Simulation summary

DD-RSH-CAM gives Ru incorporated on the Mo sublattice (RuMo) in 2H-MoSe2 a distance from the Ru atom to its nearest neighbour, Se (charge -1) of 2.42 Å and a displacement of the Ru atom from the lattice site (charge -1) of 0.29 Å.